DFT results

According to CCSD(T)//ωB97X-D3(BJ), the splitting of a free AlCl3(OH2) molecule into neutral AlCl2(OH2) and Cl fragments (remark: not checked against measurements) has a bond dissociation energy at 0 K of 5.26 eV. At the CCSD(T)//ωB97X-D3(BJ) level, gaseous MoCl2Br3 (name: tribromodichloromolybdenum) (remark: not checked against measurements; a large triples correction) shows a vertical ionization potential of 8.91 eV. According to ωB97M(2)//PBE0-D3(BJ), the gas-phase reaction ZnEtCl → ZnEt + Cl has a BDE at 298 K of 454.0 kJ/mol. According to r²SCAN+rVV10 on r²SCAN geometries, an extra K atom in amorphous La2O3 (charge +1, mean over cells) (remark: not checked against measurements; a learned potential made the glass; a lower path may be missing; a saddle is unconfirmed) has a migration barrier over 10 Å from the lowest-energy site of 3.07 eV. According to r²SCAN+rVV10, wurtzite GaN with Li on 2.08% of the cation sites and Si on 4.17% of the cation sites (stress-free, one quasi-random Ga45Si2LiN48 cell) (remark: not checked against measurements) has a unit-cell parameter a of 3.167 Å and a lattice parameter c of 5.157 Å. According to GGA-PBEsol, silicon solute at the Σ11[1-10](113) symmetrical tilt grain boundary in face-centered cubic aluminum (0.93 nm² per solute atom) (remark: the same calculation in r2SCAN missed its lab check) has an impurity segregation energy from substitutional solution in bulk aluminum, energetically most favourable site (negative if bound) of -0.10 eV. According to r²SCAN ΔSCF on r²SCAN+rVV10 geometries, a surface Al atom (bonded to 6 Ru and 3 Al, and to Zn of the adsorbate; 0.1 Å below the adsorbate-free surface's top heavy atom; one of 2 alike) beside intact adsorbed ZnEt2 on clean RuAl(110) surface (surface coverage 1.00 nm⁻²) (remark: its lab check passed, but had no case like this; its calibration, in a metal, may not carry over; at best metastable, as a reacted form is lower) has an EB(Al 2p3/2) (EF = 0, calibrated to one experimental line) of 71.57 eV. At the r²SCAN+rVV10 level, atomic F adsorbed on GaN(0001), with three F for every four top Ga atoms (coverage 0.95 per nm²) (remark: not checked against measurements; a self-trapped state could be lower; the gap nearly closes, so it's sensitive to the cell and method; the slab has an unscreened polarization field; a bond of the surface opens) shows an adsorption energy E_ads (negative = exothermic) of -2.89 eV and an energy of adsorption from half an isolated F2 molecule of -2.02 eV. According to a collision-limit estimate on r²SCAN-D4//PBE0-D3(BJ), the gas-phase reaction BH2(OH) → BH2 + OH (remark: not checked against measurements) has a log10 of the upper-bound first-order rate constant (s⁻¹) in the high-pressure limit at 200 °C of -49.7, a log10 of the upper-bound first-order rate constant (s⁻¹) in the high-pressure limit at 300 °C of -37.9 and a log10 of the upper-bound first-order rate constant (s⁻¹) in the high-pressure limit at 400 °C of -29.6. At the rev-vdW-DF2 level, the reaction BH2OC(CF3)(CHC(CF3)(O))* → BHOC(CF3)(CHC(CF3)(O))* + H* on Cu(111) (remark: this method missed its lab check) shows a transition-state energy relative to the adsorbed reactant of 0.34 eV and a transition-state energy referenced to the vapour-phase reactant of 0.13 eV. At the r²SCAN + a Boltzmann size-effect model level, NiAs-type PtBi in P63/mmc, no. 194 ((0001) surface orientation, [11-20] transport direction, no grain boundaries, purely diffuse surface scattering) (remark: not checked against measurements; its bulk resistivity comes from a calculation that missed its lab check) shows a ρ(295 K) of a square wire, w = h = 5 nm of 29.4 uOhm cm, a ρ(295 K) of a square wire, w = h = 10 nm of 19.5 uOhm cm and a ρ(295 K) of a square wire, w = h = 20 nm of 14.7 uOhm cm. At the transition-state theory on HSE06-D3(BJ)//r²SCAN+rVV10 level, the etch step (*N)SiF3 + HF(g) + HF(g) → *NH + HF(g) + SiF4(g) (HF breaking the last Si-N back bond, with a second HF as the proton's relay; once the site has reacted with 2 HF) on amorphous Si3N4 with 4.3 F and 4.3 NH per nm² (at the Si that starts bonded to F at 1.57, F at 1.57, F at 1.58 and N at 1.68 Å, whose 1.68 Å bond breaks, 1.16 nm² cell) (remark: r2SCAN+rVV10 missed its lab check on barriers; a higher saddle may lie on the way; a lower adsorbed state, with the proton already passed, may exist; its edge-sharing tetrahedra may be unusually reactive; one patch of a glass that a learned potential made; one site of one small amorphous model; the reference surface relaxed to a lower form; the surface is metastable, as it has a lower form) shows a log10 k (k in s⁻¹, reaction from the adsorbed state, 25 °C) of -6.6, a log10 k (k in s⁻¹, reaction from the adsorbed state, 250 °C) of 0.9 and a log10 k (k in s⁻¹, reaction from the adsorbed state, 600 °C) of 4.8. At the PW6B95-D3(BJ)//ωB97X-D3(BJ) level, the reactant complex of the gas-phase oxidative addition RhCp(CO) + H2O → RhHCp(OH)(CO) (singlet spin state) (remark: not checked against measurements) shows a H_rel (298 K, separated reactants as zero) of -68.5 kJ/mol. At the PBEsol on HSE06 geometries level, B replacing Si in tetragonal HfSiO4 in I41/amd, no. 141 (charge +1, spin 1, about C2v symmetry, nucleus: Hf with 8 O at 2.07 to 2.46 Å, 2.46 Å from the atom with the most spin) (remark: a lower, rearranged state exists; another electronic state than HSE06's; the isotropic part lacks core polarization) shows an isotropic hyperfine coupling constant of ¹⁷⁷Hf of -12.7 MHz and an axial part (A∥ − A_iso)/2 of the ¹⁷⁷Hf hyperfine tensor of -1.07 MHz. According to LAK on r²SCAN geometries, an O atom (bonded to 2 In and 1 Ga; 3.89 Å from the defect) at an O vacancy holding one H (charge +1; as H on metal; the missing O was bonded to 1 In and 2 Ga; nearest metals Ga at 1.5 Å, Ga at 2.0 Å, In at 2.5 Å, In at 3.2 Å and Ga at 3.6 Å) in amorphous InGaZnO4 (cooled at 3 K/ps) (remark: such values missed their lab check; a learned potential made the glass; includes a lasting rearrangement of the glass) has a C_Q(¹⁷O) of 4.34 MHz. According to r²SCAN-D4//ωB97X-D3(BJ), gaseous TiCp(NH2) (name: amido(cyclopentadienyl)titanium) (remark: not checked against measurements; a ground state's spin is unsure; more diffuse functions might bind the anion more; the ion is at best metastable) has an electron affinity E(optimized neutral) − E(optimized anion) of 0.05 eV and a VDE (anion) of 0.12 eV. At the TASK on r²SCAN geometries level, InAs (F-43m) with Si on 3.12% of the In sites (5.6×10²⁰ cm⁻³) (periodic array of neutral dopants, at the undoped r2SCAN+rVV10 lattice, no spin-orbit coupling) (remark: not checked against measurements) shows an impurity scattering potential for electrons (rms matrix element times cell volume) at q = 0.90 Å⁻¹ and 1.27 eV from the conduction band edge of 210 eV Å³. According to BEEF-vdW on rescaled rev-vdW-DF2 geometries, inward diffusion of H at the ferromagnetic Ni(111) surface (2.1 H atoms/nm², from its most stable site on the surface to that up to 2.15 Å deep) has a ZPE-uncorrected overall barrier of 0.75 eV. According to binary-encounter-Bethe (BEB) theory on Hartree-Fock orbitals with an ωB97M-V threshold, gaseous SnH(NH2)3 (name: triamidohydridotin) (remark: not checked against measurements) has a total electron-impact ionization cross section at the peak of 11.7 Å² and an E(σ_max) for electron-impact ionization of 74 eV. At the PBE0-D3(BJ)/SMD//B3LYP-D4 level, the aqueous cleavage of the Si-N bond of Si(OH)2-NH in the ring Si(OH)2NH(SiH2NH)2 (a cluster model of silicon nitride) by HF (3 further explicit waters, etchant at 1 mol/L, associative path) (remark: this method missed its lab check) shows a G(reactant complex) − G(separated reactants) at 25 °C of 22.1 kJ/mol, a Gibbs free energy change at 25 °C from the separated reactants to transition state 1 (Si-F bond-forming step) of 44.6 kJ/mol, a ΔGIM relative to the sum of the isolated reactants (adduct intermediate, T = 25 °C) of -4.1 kJ/mol, a ΔG_TS2 relative to the free reactants (Si-N breaking, T = 25 °C) of 0.7 kJ/mol and a G(product complex) − G(separated reactants) at 25 °C of -43.0 kJ/mol. At the ωB97M-V/C-PCM//B3LYP-D4 level, the aqueous reaction HfF3-OSi(OH)3 + H3PO4 (Hf–O cleavage, Hf silicate cluster model) (3 additional explicit water molecules, 1 M etchant, pathway in which the metal first binds the incoming group) (remark: this method missed its lab check; the change with temperature is unreliable; rough, as its top isn't a saddle; the metal has fewer neighbors than in many solids, so may react far more easily than its film; the metal may hold too few waters; ωB97M-V's barriers on metals are below measured ones; forms with a further bridge, which can be much lower, were left out) shows a log10(k_Eyring/s⁻¹) per bond at 80 °C with 1 mol/L etchant of -1.4 and a log10(k_Eyring/s⁻¹) per bond at 160 °C with 1 mol/L etchant of 1.2. According to rev-vdW-DF2, the OH adlayer on the Si/Ti-terminated C54-TiSi2(131) surface (a < b < c) (periodic surface cell of 1.11 square nanometres) has a Φ at 0.9 adsorbates per nm² of 4.28 eV, an average Bader charge per adsorbate at a coverage of 0.9 nm⁻² of -0.56 e, a Φ at 2.7 adsorbates per nm² of 4.14 eV, an average Bader charge per adsorbate at a coverage of 2.7 nm⁻² of -0.56 e, a Φ at 5.4 adsorbates per nm² of 4.09 eV and an average Bader charge per adsorbate at a coverage of 5.4 nm⁻² of -0.69 e. At the r²SCAN on r²SCAN+rVV10 geometries level, the reaction C=C + H2O → C(OH)-CH of one molecule with one C=C bond in hydrogenated amorphous carbon (a-C:H) with 36% H (modelled as C96H54) (mean over 3 typical bonds) (remark: barely checked against measurements; the glass is a bond-switching model; probably about 0.2 eV too low, to judge by coupled cluster on molecules) shows a ΔE‡ (relative to the separated gas molecule and glass) of 2.81 eV and an energy barrier relative to the most stable pre-reaction complex at the bond of 2.53 eV. According to GGA-PBEsol, RhAs in Pnma (r2SCAN structure, axes b < a < c) has a ballistic conductance per unit area across the (111) plane of 0.379 ×10¹⁵ S/m². At the HSE06 on r²SCAN geometries level, rhombohedral InGaZnO4 (R3m) with Be substituting for 25% of the Zn (3.1×10²¹ dopants per cm³) (layered Ga/Zn ordering, periodically repeated neutral impurities, r2SCAN lattice of the pure host crystal, spin-orbit coupling not included) (remark: this method missed its lab check) shows a calculated doping-induced band gap change between the host-like band edges of 0.130 eV. At the ωB97X-D3(BJ) level, gaseous TiCl3(SMe)⁻ (doublet, anion of: trichloro(methanethiolato)titanium) shows a vibrational zero-point energy of 1.158 eV. According to B3LYP-D4/C-PCM with no outer waters, the aqueous [CdCl4]²⁻ ion (singlet with a tetrahedral ligand arrangement) has a highest ν_harm of 234 1/cm. According to a collision-limit estimate on ωB97M-V//PBE0-D3(BJ), the gas-phase reaction BH3(thf) → BH3 + THF (thf: tetrahydrofuran) (remark: not checked against measurements) has a log10 of the upper-bound first-order rate constant (s⁻¹) in the high-pressure limit at 200 °C of 8.1, a log10 of the upper-bound first-order rate constant (s⁻¹) in the high-pressure limit at 300 °C of 9.7 and a log10 of the upper-bound first-order rate constant (s⁻¹) in the high-pressure limit at 400 °C of 10.9. According to DD-r²SCAN, Te replacing O in m-HfO2 (most stable geometry for each charge state) (remark: not checked against measurements) has a lowest principal elastic dipole moment at charge 0 (positive sign: defect expands the lattice) of 5.9 eV, an intermediate eigenvalue of the elastic dipole tensor in charge state 0 (positive for lattice expansion) of 19.4 eV and a P1 in the 0 charge state (elastic dipole principal values ordered P1 ≥ P2 ≥ P3, positive for dilatation of the crystal) of 42.3 eV. At the HSE06 on r²SCAN geometries level, an In atom (neighbours O at 2.11, 2.19, 2.20, 2.20, 2.21 and 2.62 Å; nearest metal Zn at 3.09 Å; 4.89 Å from the defect) at an O vacancy (charge +1; the missing O was bonded to 2 In and 2 Zn; nearest metals In at 2.3 Å, In at 2.3 Å, Zn at 2.7 Å, Zn at 3.1 Å and In at 3.7 Å) in amorphous InGaZnO_x (In/Ga/Zn molar ratio 2/1/2) (remark: not checked against measurements; a learned potential made the glass; it may ionize in a larger cell; this method's Ga and In couplings were 30 to 70% too small in two measured radicals; the isotropic part lacks core polarization; this form is never the stable one in HSE06) shows an isotropic hyperfine parameter a for In-115 of 285 MHz, a smallest-magnitude principal value of the ¹¹⁵In hyperfine tensor of 282 MHz, an A_mid(¹¹⁵In) (hyperfine principal value of intermediate magnitude) of 282 MHz and a largest-magnitude principal value of the ¹¹⁵In hyperfine tensor of 291 MHz. According to RPBE on rescaled r²SCAN geometries, the Ti-C pair (Ti on Al's site and interstitial C) in tetragonal CuAl2 in I4/mcm, no. 140 (θ phase structure, 96-site supercell, 4.62 Å apart, sharing 1 host neighbour, C beside 4 Al) (remark: not checked against measurements; the interaction reaches far, so further shells and periodic images may matter) has a binding energy (positive for attraction) of 0.133 eV. At the r²SCAN level, an In atom (neighbours O at 2.11, 2.16, 2.17, 2.21 and 2.46 Å; nearest metal Zn at 3.02 Å; 2.11 Å from the defect) at an O vacancy (charge +1; the missing O was bonded to 3 In and 1 Zn; nearest metals Zn at 1.9 Å, In at 2.1 Å, In at 2.2 Å, In at 2.8 Å and Zn at 3.0 Å) in amorphous In-Ga-Zn oxide (In:Ga:Zn = 5:1:3) (remark: a learned potential made the glass; it may ionize in a larger cell; this form is never the stable one in HSE06) shows a s-like net spin within the atom's PAW radius of 0.051 electrons, a np↑ − np↓ within the atomic PAW sphere of 0.030 electrons and a nd↑ − nd↓ in the atom's PAW sphere of 0.008 electrons.